{"formula": "TiRh3", "sg": "Pm-3m, #221", "case": "W atom occupying a Ti lattice site, 1 of 8 replaced", "xc": "PET-OMat-S (machine-learned potential)", "energy of substitution [eV]": 1.2}
{"formula": "ordered HgS0.1Se0.1Te0.8", "sg": "P1, #1", "case": "Bi atom occupying a Te lattice site (site 7 of 8), 1 of 16 replaced", "xc": "AM05", "remark": "doubtful: it includes the strain energy of another functional's geometry", "energy of substitution [eV]": 1.1}
{"formula": "NiAs-type titanium monoselenide", "sg": "P63/mmc, #194", "case": "I atom occupying a Se lattice site, 1 of 18 replaced", "xc": "TM", "remark": "doubtful: it includes the strain energy of another functional's geometry", "energy of substitution [eV]": 2.2}
{"formula": "C11b Cr2Al", "case": "Ni atom occupying a Cr lattice site, 1 of 18 replaced", "xc": "optB88-vdW", "remark": "doubtful: it includes the strain energy of another functional's geometry", "energy of substitution [eV]": -0.4}
{"formula": "La2LuScO6", "sg": "P-6m2, #187", "case": "F atom occupying an O lattice site (next to 3 Lu), 1 of 24 replaced", "xc": "hybrid DFT (HSE06)", "remark": "doubtful: the cell, or its vacuum, may be too small for this result", "energy of substitution [eV]": 0.8}
{"formula": "CuBC4N4 (copper(I) tetracyanoborate)", "sg": "P-43m, #215", "case": "Br atom occupying a N lattice site, 1 of 16 replaced", "xc": "r2SCAN+rVV10", "remark": "doubtful: the cell isn't fully relaxed", "energy of substitution [eV]": 3.2}
{"formula": "stannite copper zinc germanium selenide", "case": "Ga atom occupying a Cu lattice site, 1 of 8 replaced", "xc": "hybrid DFT (HSE06)", "remark": "doubtful: it includes the strain energy of another functional's geometry", "energy of substitution [eV]": 1.4}
{"formula": "Nb3Te4", "sg": "P63/m, #176", "case": "Ca atom occupying a Nb lattice site, 1 of 12 replaced", "xc": "hybrid DFT (HSE06)", "energy of substitution [eV]": -0.5}
{"formula": "LaLu2TaO7", "sg": "Cmcm, #63", "case": "W atom occupying a Ta lattice site, 1 of 4 replaced", "xc": "r2SCAN+D3(BJ)", "energy of substitution [eV]": 3.6}
{"formula": "Ru3Rh2CoAl6", "sg": "C2/m, #12", "case": "Ag atom occupying a Ru lattice site (site 1 of 2), 1 of 6 replaced", "xc": "SOGGA", "remark": "doubtful: it includes the strain energy of another functional's geometry", "energy of substitution [eV]": 0.9}
{"formula": "β-indium monoselenide", "case": "Sr atom occupying an In lattice site, 1 of 16 replaced", "xc": "PET-OMat-S+D3(BJ) (machine-learned potential)", "energy of substitution [eV]": -0.6}
{"formula": "ordered In0.5Al0.5B2N3", "sg": "P3m1, #156", "case": "Pb atom occupying an Al lattice site, 1 of 4 replaced", "xc": "r2SCAN+rVV10", "energy of substitution [eV]": 9.7}
{"formula": "NaNbO3", "sg": "R3c", "case": "Pb substituting for Na, 1 in 8", "xc": "DFT (PBEsol)", "remark": "doubtful", "energy of substitution [eV]": 2.2}
{"formula": "anticotunnite lithium oxide", "case": "Ni atom occupying a Li lattice site (3-fold site), 1 of 32 replaced", "xc": "r2SCAN+rVV10", "energy of substitution [eV]": 3.6}
{"formula": "ilmenite-type lithium niobate", "sg": "R-3, #148", "case": "Bi atom occupying a Nb lattice site, 1 of 8 replaced", "xc": "r2SCAN+rVV10", "energy of substitution [eV]": 7.8}
{"formula": "cubic tantalum carbide", "case": "Bi atom occupying a Ta lattice site, 1 of 27 replaced", "xc": "BLYP", "remark": "doubtful: it includes the strain energy of another functional's geometry", "energy of substitution [eV]": 7.4}
{"formula": "CsYbS2", "sg": "P63/mmc", "case": "Se substituting for S, 1 in 16", "xc": "DFT (r2SCAN)", "energy of substitution [eV]": 0.3}
{"formula": "ZrSiO4 (zirconium silicate)", "sg": "I41/amd, #141", "case": "Rh atom occupying a Si lattice site, 1 of 6 replaced", "xc": "r2SCAN+D3(BJ)-ATM", "energy of substitution [eV]": 9.8}
{"formula": "ordered Mg0.4Zn0.6S0.2Se0.8", "sg": "R3m, #160", "case": "Cd atom occupying a Mg lattice site (site 2 of 2), 1 of 8 replaced", "xc": "DFT (PBEsol)", "energy of substitution [eV]": 1.3}
{"formula": "La5Pb3S", "sg": "P63/mcm, #193", "case": "Ga atom occupying a Pb lattice site, 1 of 12 replaced", "xc": "PET-OMat-S (machine-learned potential)", "energy of substitution [eV]": 0.6}
{"formula": "WCr4Ga", "sg": "F-43m", "case": "Cd substituting for Ga, 1 in 4", "xc": "r2SCAN-L", "energy of substitution [eV]": 1.3}
{"formula": "InSiTe3", "sg": "P-31m, #162", "case": "Cu atom occupying an In lattice site, 1 of 6 replaced", "xc": "vdW-DF", "remark": "doubtful: it includes the strain energy of another functional's geometry", "energy of substitution [eV]": 1.8}
{"formula": "FrK2As", "sg": "Fm-3m, #225", "case": "Cs atom occupying a K lattice site, 1 of 16 replaced", "xc": "PET-MAD-S 1.6 (machine-learned potential)", "energy of substitution [eV]": 0.1}
{"formula": "GaAl3Sb4", "sg": "Pmm2", "case": "As substituting for Sb (next to 3 Al and 1 Ga), 1 in 16", "xc": "DFT (LDA)", "remark": "doubtful: it includes the strain energy of another functional's geometry", "energy of substitution [eV]": -0.4}
{"formula": "L12 PdCu3", "case": "Lu atom occupying a Pd lattice site, 1 of 8 replaced", "xc": "r2SCAN+SOC", "energy of substitution [eV]": 0.3}
{"formula": "Rh2Zn", "sg": "I4/mmm, #139", "case": "Al atom occupying a Zn lattice site, 1 of 9 replaced", "xc": "DFT (PBEsol)", "energy of substitution [eV]": -1.2}
{"formula": "HgO", "sg": "P3221", "case": "As substituting for Hg, 1 in 12", "xc": "DFT (r2SCAN)", "remark": "doubtful: it includes the strain energy of another functional's geometry", "energy of substitution [eV]": -0.6}
{"formula": "C40 chromium disilicide", "case": "Pd atom occupying a Si lattice site, 1 of 18 replaced", "xc": "r2SCAN+rVV10", "remark": "doubtful: it includes the strain energy of another functional's geometry", "energy of substitution [eV]": 1.6}
{"formula": "Cd2HgSeTe2", "sg": "Cmc21, #36", "case": "Bi atom occupying a Se lattice site, 1 of 6 replaced", "xc": "AM05", "remark": "doubtful: it includes the strain energy of another functional's geometry", "energy of substitution [eV]": 2.0}
{"formula": "WTi2C2Si", "sg": "P63/mmc", "case": "Sb substituting for Si, 1 in 8", "xc": "r2SCAN+SOC", "remark": "doubtful: it includes the strain energy of another functional's geometry", "energy of substitution [eV]": 0.6}
{"formula": "PdZn7", "sg": "Fm-3m, #225", "case": "In atom occupying a Zn lattice site (next to 12 Zn), 1 of 28 replaced", "xc": "r2SCAN+SOC", "remark": "doubtful: it includes the strain energy of another functional's geometry", "energy of substitution [eV]": 0.9}
{"formula": "V3Ni4Si4", "sg": "Immm, #71", "case": "Ga atom occupying a Si lattice site (8-fold site), 1 of 12 replaced", "xc": "PET-OMat-S (machine-learned potential)", "energy of substitution [eV]": 0.9}